Computed values

- neutral Ne atom interacting with a neutral Si atom in vacuum, lowest electronic state found, head-on collision, by centre-of-mass energy: scalar-relativistic ωB97M-V (remark: not checked against measurements) r_min(E = 1000 eV) 0.3416 Å, r_min(E = 3000 eV) 0.2086 Å
- an isolated pair of neutral H and Os atoms, lowest electronic state found, head-on collision, by centre-of-mass energy: scalar-relativistic ωB97M-V (remark: not checked against measurements; lacks spin-orbit coupling, which matters here) r_min(E = 1 eV) 1.144 Å, r_min(E = 3 eV) 1.075 Å, r_min(E = 10 eV) 0.934 Å, r_min(E = 30 eV) 0.754 Å, r_min(E = 100 eV) 0.545 Å
- an isolated pair of neutral Nb and Sb atoms, lowest electronic state found, head-on collision, by centre-of-mass energy: scalar-relativistic LDA (remark: not checked against measurements) r_min(E = 1 eV) 1.936 Å, r_min(E = 3 eV) 1.874 Å, r_min(E = 10 eV) 1.722 Å, r_min(E = 30 eV) 1.503 Å, r_min(E = 100 eV) 1.215 Å, r_min(E = 300 eV) 0.947 Å
- neutral Al atom interacting with a neutral Cu atom in vacuum, lowest electronic state found, head-on collision, by centre-of-mass energy: scalar-relativistic r2SCAN (remark: not checked against measurements) r_min(E = 1 eV) 1.660 Å, r_min(E = 3 eV) 1.559 Å, r_min(E = 10 eV) 1.357 Å, r_min(E = 30 eV) 1.122 Å, r_min(E = 100 eV) 0.878 Å, r_min(E = 300 eV) 0.670 Å
- neutral Mg atom interacting with a neutral Sb atom in vacuum, lowest electronic state found, head-on collision, by centre-of-mass energy: scalar-relativistic Hartree-Fock (remark: not checked against measurements; the basis may hold a barely bound electron too tightly) r_min(E = 3000 eV) 0.3553 Å
- an isolated pair of neutral V and Os atoms, lowest electronic state found, head-on collision, by centre-of-mass energy: scalar-relativistic PBE0 (remark: not checked against measurements; lacks spin-orbit coupling, which matters here) r_min(E = 1 eV) 1.559 Å, r_min(E = 3 eV) 1.510 Å, r_min(E = 10 eV) 1.399 Å, r_min(E = 30 eV) 1.249 Å, r_min(E = 100 eV) 1.042 Å
- neutral Fe atom interacting with a neutral Au atom in vacuum, lowest electronic state found, head-on collision, by centre-of-mass energy: scalar-relativistic Hartree-Fock (remark: not checked against measurements) r_min(E = 1000 eV) 0.652 Å, r_min(E = 3000 eV) 0.4743 Å
- neutral Ar atom interacting with a neutral Ga atom in vacuum, lowest electronic state found, head-on collision, by centre-of-mass energy: scalar-relativistic CCSD(T) (remark: not checked against measurements) r_min(E = 1000 eV) 0.514 Å